First-principles data

| crystal | space group | method | remark | result |
|---|---|---|---|---|
| trigonal Tl3V5O14 | P31m | PBE+U | - | largest spin moment on one atom 0.000 μB |
| rhombohedral Li2VNbO6 | R-3 | LDA | - | volume 9.5 Å³/atom |
| tetragonal MnNi2 | I4/mmm | MEAM (force field) | not the ground state | elastic constant C44 86.71 GPa |
| hexagonal InGa3 | P6_3/mmc | PET-OMAD-S (machine-learned potential) | - | volume 19.9 Å³/atom |